First-principles data

Calculations on the gas-phase dissociative electron attachment e⁻ + n-C4H10 → nPr⁻ + CH3 (parent molecule: butane) with CCSD(T)//ωB97X-D3(BJ) (remark: not checked against measurements) yield a thermochemical threshold at 0 K of 3.77 eV.

Calculations on dissociative electron attachment to gas-phase AlH(OH)2 yielding Al(OH)2⁻ + H with r2SCAN-D4//ωB97X-D3(BJ) (remark: not checked against measurements) yield a thermochemical threshold at 0 K of 2.24 eV.

Calculations on the gas-phase dissociative electron attachment e⁻ + RhCp(py) → Rh(py)⁻ (rearranged) + Cp (py: pyridine) with PBE0-D3(BJ)//ωB97X-D3(BJ) (remark: not checked against measurements) yield a thermochemical threshold at 0 K of 3.04 eV.

Calculations on the gas-phase dissociative ionization e⁻ + Si(SiMe3)F2 → Si(SiMe3)F + F⁺ + 2 e⁻ with ωB97M-V//ωB97X-D3(BJ) (remark: not checked against measurements) yield a thermochemical threshold at 0 K of 22.90 eV.

Calculations on dissociative electron ionisation of an isolated IrO2H molecule into Ir(O)H⁺, atomic oxygen and 2 outgoing electrons with r2SCAN-D4//ωB97X-D3(BJ) (remark: not checked against measurements) yield a thermochemical threshold at 0 K of 15.47 eV.

Calculations on dissociative electron ionisation of an isolated CH2FCHF2 molecule into CH2FCHF⁺, atomic fluorine and 2 outgoing electrons (parent molecule: 1,1,2-trifluoroethane) with CCSD(T)//ωB97X-D3(BJ) yield a thermochemical threshold at 0 K of 13.59 eV.

Calculations on the gas-phase ion-pair formation e⁻ + InMe(OH)2 → InMe(OH)⁺ + OH⁻ + e⁻ with B2GP-PLYP-D3(BJ)//ωB97X-D3(BJ) (remark: not checked against measurements) yield a thermochemical threshold at 0 K of 8.62 eV.

With B2GP-PLYP-D3(BJ)//ωB97X-D3(BJ), we obtain for O⁻ formation from gas-phase MgO by electron attachment with loss of atomic Mg (remark: not checked against measurements) a thermochemical threshold at 0 K of 0.85 eV.

With ωB97M-V//ωB97X-D3(BJ), we obtain for dissociative electron ionisation of an isolated Si(SiH3)F molecule into Si(SiH3)⁺, atomic fluorine and 2 outgoing electrons (remark: not checked against measurements) a thermochemical threshold at 0 K of 13.53 eV.

With r2SCAN-D4//ωB97X-D3(BJ), we obtain for the gas-phase dissociative electron attachment e⁻ + SnCl3(OAc) → SnCl2(OAc) + Cl⁻ (remark: not checked against measurements) a thermochemical threshold at 0 K of -0.13 eV.

With PBE0-D3(BJ)//ωB97X-D3(BJ), we obtain for the gas-phase dissociative ionization e⁻ + SiCl3(dmp) → SiCl2(dmp) + Cl⁺ + 2 e⁻ (dmp: 3-dimethylaminopropyl) (remark: not checked against measurements) a thermochemical threshold at 0 K of 17.35 eV.

Calculations on the gas-phase dissociative ionization e⁻ + WSCl3 → WCl3⁺ + S + 2 e⁻ with ωB97M-V//ωB97X-D3(BJ) (remark: not checked against measurements; a ground state's spin is unsure) yield a thermochemical threshold at 0 K of 13.07 eV.

With ωB97M-V//ωB97X-D3(BJ), we obtain for the gas-phase dissociative ionization e⁻ + O2CH → CO2 + H⁺ + 2 e⁻ (parent molecule: the neutral radical of the formato ligand) (remark: not checked against measurements) a thermochemical threshold at 0 K of 12.90 eV.

Calculations on the gas-phase dissociative ionization e⁻ + Si(iBu)Cl3 → Si(iBu)Cl2⁺ + Cl + 2 e⁻ with r2SCAN-D4//ωB97X-D3(BJ) (remark: not checked against measurements) yield a thermochemical threshold at 0 K of 11.65 eV.

Calculations on the gas-phase dissociative ionization e⁻ + Ti(OMe)2 → Ti(OMe) + OCH3⁺ (rearranged) + 2 e⁻ with ωB97M-V//ωB97X-D3(BJ) (remark: not checked against measurements; unsure, as CCSD(T) disagrees; a ground state's spin is unsure) yield a thermochemical threshold at 0 K of 12.05 eV.

With PBE0-D3(BJ)//ωB97X-D3(BJ), we obtain for the gas-phase dissociative electron attachment e⁻ + ZrEtCl → ZrEt⁻ + Cl (remark: not checked against measurements; a ground state's spin is unsure) a thermochemical threshold at 0 K of 4.74 eV.